Simulation summary

monoclinic HfO2 in P21/c, interstitial Mo, charge -3, spin 1/2, about C1 symmetry, nucleus: Hf with 7 O at 2.06 to 2.34 Å and 1 Mo at 2.73 Å, 2.73 Å from the atom with the most spin; DD-PBE0 on HSE06 geometries (remark: hardly checked against measurements for such a metal; this charge is never the stable one; the orbital term is left out, and may be large; the isotropic part lacks core polarization); A_iso(¹⁷⁷Hf): 35.7 MHz; dipolar ¹⁷⁷Hf hyperfine coupling constant T (A∥ = a_iso + 2T): 2.88 MHz